rev-vdW-DF2 predicts that CH3C(N)NC(CH2)CH2O adsorbed on Cu(111) has a shortest adsorbate-to-substrate O–Cu bond distance of 2.00 angstrom, a shortest adsorbate-to-substrate N–Cu bond distance of 1.94 angstrom, a maximum C–C bond distance in the adsorbate of 1.52 angstrom, a C-O bond length of the adsorbed species of 1.43 angstrom and a longest intra-adsorbate C-N bond length of 1.41 angstrom.